r2SCAN+rVV10 predicts that Na6MgBr8 (space group Fm-3m) has a distance to the next valence band of 0.00 eV.

r2SCAN+rVV10 gives NaTl₂InCl₆ (space group P2₁/c) a nearest neighbours (In–Cl) of 2.52 Å, a nearest neighbours (Na–Cl) of 2.72 Å and a nearest neighbours (Tl–Cl) of 3.20 Å.

DFT-r2SCAN gives Hf₂Pt₉Ag (space group P4/mmm) a states at the Fermi level per eV per atom of its element (Hf 5d) of 0.24, a states at the Fermi level per eV per atom of its element (Pt 5d) of 0.73 and a states at the Fermi level per eV per atom of its element (Ag 4d) of 0.18.

DFT-r2SCAN gives MgCoSb (space group R3̄m) a formation energy of -0.14 eV per atom.

DFT-r2SCAN gives Ba₄Ti₂IrO₁₀ (space group Cmce) a mean Bader basin volume (Ba) of 23.0 Å³, a mean Bader basin volume (Ti) of 7.0 Å³, a mean Bader basin volume (Ir) of 11.8 Å³ and a mean Bader basin volume (O) of 13.6 Å³.

DFT-r2SCAN gives Pd₃PtS₄ (space group P4₂/m) a bulk modulus of 133 GPa.

r2SCAN+rVV10 gives CaHfSe₃ (space group P6₃/mmc) a density of 5.76 g/cm³.

DFT-r2SCAN predicts that Zr₆FeZn₂ (space group P6̄2m) has an absorption of a small sphere in water (400 to 700 nm) of 14 μm²/μm³ and an absorption of a small sphere in water (700 to 1350 nm) of 5.3 μm²/μm³.

DFT-r2SCAN gives SrSc2(SeO3)4 (space group P-1) a bulk over shear modulus of 2.04, a longitudinal sound speed of 4.40 km/s, a transverse sound speed of 2.39 km/s, a mean sound speed of 2.67 km/s, a Debye temperature of 321 K and a minimum lattice thermal conductivity of 0.83 W/(m K).

r2SCAN+rVV10 gives Cs₈As₂Se (space group Immm) a volume of 43.1 Å³ per atom.

DFT-r2SCAN predicts that Rb₂PbBe₂F₈ (space group R3̄m) has a field gradient Vzz (Rb) of -3.39 ×10²¹ V/m², a field gradient's asymmetry (Rb) of 0.00, a quadrupole coupling size (Rb) of 10.9 MHz, a highest NQR line (Rb) of 5.47 MHz, a field gradient Vzz (Pb) of -15.9 ×10²¹ V/m² and a field gradient's asymmetry (Pb) of 0.00.

DFT-r2SCAN gives BaCu₃Ge₂ (space group C2/m) a field gradient Vzz (Ba) of -6.38 ×10²¹ V/m², a field gradient's asymmetry (Ba) of 0.38, a quadrupole coupling size (Ba) of 36.4 MHz and a highest NQR line (Ba) of 18.6 MHz.

DFT-r2SCAN predicts that CaMgAuGa (space group Cmc21) has an electrons per atom (filled shells, Au 5d) of 9.7, a band centre from the Fermi level (filled shells, Au 5d) of -5.26 eV, an electrons per atom (filled shells, Ga 4s) of 1.6, a band centre from the Fermi level (filled shells, Ga 4s) of -6.20 eV, an electrons per atom (filled shells, Ga 4p) of 3.2 and a band centre from the Fermi level (filled shells, Ga 4p) of -2.29 eV.

DFT-r2SCAN predicts that V2RuRh (space group Amm2) has a magnetisation of 0.041 T and a spin polarisation at Fermi level of 0.0 %.

r2SCAN+rVV10 predicts that Ni₂FeSe₃ (space group P2₁/m) has a formation energy of -0.28 eV per atom.

r2SCAN shifted to the HSE06 gap predicts that Cs₂AlPu₃O₁₂ (space group R3̄m) has a calculated onset above band gap of 0.02 eV, an onset of direct absorption at 10 per μm of 2.68 eV, a direct absorption at 589 nm of 0.00 per μm and an efficiency of an ideal solar cell 0.5 μm thick by direct absorption of 10.3 %.

DFT-r2SCAN predicts that CsNa₂BO₃ (space group Pmmn) has an electrons per atom (filled shells, Cs 5p) of 5.9, a band centre from the valence band top (filled shells, Cs 5p) of -7.82 eV, an electrons per atom (filled shells, B 2p) of 1.1, a band centre from the valence band top (filled shells, B 2p) of -3.93 eV, an electrons per atom (filled shells, O 2p) of 5.2 and a band centre from the valence band top (filled shells, O 2p) of -2.32 eV.

DFT-r2SCAN gives IrZn₈ (space group I4/mmm) a states at the Fermi level of 0.25 per eV per atom.

DFT-r2SCAN gives Sc₂RuAg (space group P4/mmm) a quadrupole coupling size (Ru) of 78.1 MHz, a highest NQR line (Ru) of 23.4 MHz, a field gradient Vzz (Ag) of -3.70 ×10²¹ V/m² and a field gradient's asymmetry (Ag) of 0.00.

DFT-r2SCAN predicts that LaMgZnGe₂ (space group I4̄m2) has a nearest neighbours (Ge–Ge) of 2.60 Å, a nearest neighbours (Mg–Ge) of 2.66 Å, a nearest neighbours (Zn–Ge) of 2.66 Å and a nearest neighbours (La–Ge) of 3.28 Å.

r2SCAN+rVV10 predicts that Y₅Sb₄Se (space group I4/mmm) has a volume of 28.4 Å³ per atom.

DFT-r2SCAN predicts that SrLaPd2P2 (space group P-3m1) has a mean Bader charge (Sr) of 1.44 e, a mean Bader charge (La) of 1.69 e, a mean Bader charge (Pd) of -0.56 e and a mean Bader charge (P) of -1.00 e.

DFT-r2SCAN predicts that CoMn₃N₄ (space group I4̄2m) has a mean Bader charge (Co) of 1.10 e, a mean Bader charge (Mn) of 1.47 e and a mean Bader charge (N) of -1.38 e.

r2SCAN+rVV10 gives In5Ga2Bi2 (space group Cmce) a field gradient Vzz (Ga) of -1.76 ×10²¹ V/m², a field gradient's asymmetry (Ga) of 0.12, a quadrupole coupling size (Ga) of 7.29 MHz, a highest NQR line (Ga) of 3.65 MHz, a field gradient Vzz (Bi) of -4.38 ×10²¹ V/m² and a field gradient's asymmetry (Bi) of 0.58.